Computed values

Ge₂InScTe₅ (space group P3m1, trigonal) by rev-vdW-DF2 → density ρ 6.005 g/cm^3, nearest-neighbor distance averaged over all atoms 2.913 angstrom, unit cell dimension a 4.209 angstrom, lattice constant c 17.00 angstrom, average of the 6 shortest interatomic distances from the In site 3.041 angstrom
ordered PdGe₀.₂₅Si₀.₇₅ (space group R3, rhombohedral) by DFT (PBE) → density ρ 8.076 g/cm^3, nearest-neighbor distance averaged over all atoms 2.571 angstrom, unit cell dimension a 6.877 angstrom, lattice constant c 8.775 angstrom, average of the 13 shortest interatomic distances from the Pd site 2.830 angstrom